When YMg2Sb2 (P-3m1) is calculated with r²SCAN+rVV10, the 4d-projected electron count per Y site in the occupied bands is 2.3, the normalized first moment of the occupied Y 4d projected density of states about E_F is -2.92 eV, the 5s-projected electron count per Sb site in the occupied bands is 1.7, the normalized first moment of the occupied Sb 5s projected density of states about E_F is -10.64 eV, the 5p-projected electron count per Sb site in the occupied bands is 4.5 and the normalized first moment of the occupied Sb 5p projected density of states about E_F is -3.76 eV. We ran r²SCAN+rVV10 shifted to the HSE06 gap on hexagonal AgK₃Rb₂P₂ (P6₃/mmc) and found that its ordinary-ray index of refraction at a wavelength of 589 nm is 2.65 and its refractive index along the c axis at 589 nm is 3.98. We ran r²SCAN+U shifted to the HSE06 gap on clinopyroxene FeLiSi₂O₆ (C2/c) and found that its n at 589 nm along the indicatrix axis 35° from the crystallographic c axis is 1.77, its refractive index along the b axis at 589 nm is 1.79 and its refractive index at 589 nm in a direction 15° from the a axis is 1.80. When rhombohedral PaRb₆O₆ (R3̄) is calculated with r²SCAN, the V_zz(Rb) is -10.5 ×10²¹ V/m², the rubidium electric field gradient (EFG) asymmetry parameter is 0.79, the magnitude of the Rb quadrupole coupling constant is 33.7 MHz, the highest nuclear quadrupole resonance frequency of rubidium is 18.5 MHz, the V_zz(O) is 3.54 ×10²¹ V/m² and the oxygen electric field gradient (EFG) asymmetry parameter is 0.19.